Task: estimate the DFT-PBEsol result for ordered Cd0.5Hg0.5S in C2, no. 5 (+2.4% biaxial strain parallel to (010)) (remark: doubtful).
Answer: ⟨ε_∞⟩ 9.315 and isotropically averaged refractive index n(λ → ∞) 3.052

Q: What does DFT (r2SCAN) give for Hf2ZrGeO8 in I-4, no. 82?
A: The ⟨ε_∞⟩ is 4.606, the isotropically averaged refractive index n(λ → ∞) is 2.146 and the signed birefringence (n_ε − n_ω) is -0.085.